Computed values

compound; space group; case; theory; remark; surface energy [J/m²]; measured
wurtzite magnesium selenide; P63mc, no. 186; (11-20) surface, 8.4 Å thick layer; r2SCAN meta-GGA; -; 0.5; -
ordered Hg0.5Zn0.5Se; P3m1, no. 156; (11-20) surface, 4.1 Å thick layer; SevenNet-l3i5 (machine-learned potential); -; 0.1; -
ScVSi4; F222, no. 22; (110) surface, 6.2 Å thick layer; DFT (PBE); doubtful: it includes the strain energy of another functional's geometry; 1.8; -
BiInS3; P21/m, no. 11; (010) surface, 5.8 Å thick layer; optB88-vdW; doubtful: it includes the strain energy of another functional's geometry; 0.7; -
rock-salt TlBr; Fm-3m; (110) surface, 13.9 Å film; PW91; doubtful: it includes the strain energy of another functional's geometry; 0.1; -
ordered ZnSe0.5Te0.5; R3m, no. 160; (11-20) surface, 4.1 Å thick layer; r2SCAN meta-GGA; -; 0.3; -
K2AgTaS4; Fddd, no. 70; (010) surface, 16.9 Å thick layer; DFT (PBE); -; 0.2; -
ThCr2Si2-type YIr2Si2; -; (100) surface, 8.0 Å thick layer; DFT-LDA; -; 2.4; -
MnCoPtNi; Pmm2; (110) surface, 8.5 Å film; DFT (PBEsol); -; 2.1; -
PdSb2 (palladium diantimonide); Pa-3, no. 205; (001) surface, 12.9 Å thick layer; DFT (PBEsol); -; 0.7; -
ScVSi2; Pmc21, no. 26; (010) surface, 15.1 Å thick layer; PET-OMat-S (machine-learned potential); -; 1.6; -
TiNbN2; I41/amd, no. 141; (001) surface, 4.3 Å thick layer; PET-MAD-S 1.6 (machine-learned potential); -; 1.1; -
MnP-type ruthenium arsenide; -; (001) surface, 9.5 Å thick layer; DFT (PBEsol); -; 1.7; -
CSi2; P3m1, no. 156; (11-20) surface, 9.6 Å thick layer; PET-OMat-S (machine-learned potential); -; 1.2; -
thortveitite-type indium disilicate; -; (110) surface, 15.6 Å thick layer; DFT (PBE); doubtful: it includes the strain energy of another functional's geometry; 0.7; -
CoNiGeSi; P21/m; (001) surface, 11.7 Å film; DFT (PBEsol); -; 1.9; -
zinc-blende AlP; F-43m; (110) surface, 9.7 Å film; DFT (PBEsol); -; 1.0; -
MoAlB MAB phase; -; (001) surface, 7.7 Å thick layer; vdW-DF; doubtful: it includes the strain energy of another functional's geometry; 2.6; -
Cd (cadmium); I4/mmm, no. 139; (001) surface, 7.2 Å thick layer; DFT-LDA; doubtful: it includes the strain energy of another functional's geometry; 1.1; Cd (phase not stated): mean surface energy 0.67 J/m² (573 K)
Sc2O3 (scandium oxide); P-3m1, no. 164; (0001) surface, 11.1 Å thick layer; WC; doubtful: it includes the strain energy of another functional's geometry; 0.6; -
CdIn2Se4 (cadmium indium selenide); I-42m, no. 121; (101) surface, 10.4 Å thick layer; MACE-MPA-0 (machine-learned potential); -; 0.4; -
B1 silver chloride; -; (110) surface, 11.9 Å thick layer; PET-MAD-S 1.6 (machine-learned potential); -; 0.4; -
body-centered cubic molybdenum; -; (001) surface, 6.3 Å thick layer; WC; doubtful: it includes the strain energy of another functional's geometry; 3.6; Mo (bcc, Im-3m): mean surface energy 2.2 J/m²
TaWN2; P-6m2, no. 187; (11-20) surface, 7.2 Å thick layer; DFT (PBEsol); -; 2.5; -